Crystal & Space group & Method & Remark & E$_{mix}$ (ref. Ba$_{2}$CuSi$_{3}$ and Ba$_{2}$MnSi$_{3}$, both Fmmm) [meV atom⁻¹] \\
\hline
Ba4 Cu1 Mn1 Si6 & #42 & LDA & not the ground state; doubtful: it includes the strain energy of another functional's geometry & 6.126 \\